First-principles data

Formula, Space group, System, Functional, Remark, Result
PbSnSSe, P2/m, "neutral antisite Sn on the S sublattice, 32-atom supercell, referenced to the pure elements", DFT-HSE06, doubtful: it includes the strain energy of another functional's geometry, formation energy 2.23 eV
YbMgGe, Pnma, "neutral Yb vacancy, 24-atom supercell, referenced to the pure elements", DFT-PBEsol, -, formation energy 2.34 eV
(110)-oriented PbCO₂Cl surface, C2/m, t_film = 8.3 Å, DFT-r2SCAN, -, surface energy 0.21 J/m²
CuBSe₂, Pna2₁, "Te atom occupying a Se lattice site (site 1 of 2), 1-in-16 replacement", MS1, doubtful: it includes the strain energy of another functional's geometry, substitution energy 0.72 eV
MgCu₂P₂O₈, C2, "neutral O vacancy (site 2 of 4), supercell of 52 atoms", DFT-HSE06, doubtful, computed widest gap near the Fermi level 2.273 eV
CaLa2Zn, Immm, "(001) surface, 6.1 Å film", DFT-r2SCAN, -, surface energy 0.95 J/m²
2H-ScCuO₂, -, "vanadium atom occupying a Cu lattice site, V doping level: 25%", DFT-HSE06, "doubtful: the moment doesn't fit the electron count, so bands are partly filled on this k-mesh", computed gap between filled and empty levels 0.000 eV; net spin moment of the cell 2.112 μB; largest spin moment on one atom 1.912 μB
LaCu₆Si₂, P4/mmm, "neutral Si vacancy, supercell of 36 atoms", HISS, -, density of states within about 0.4 eV of the Fermi level 0.283 states/eV per atom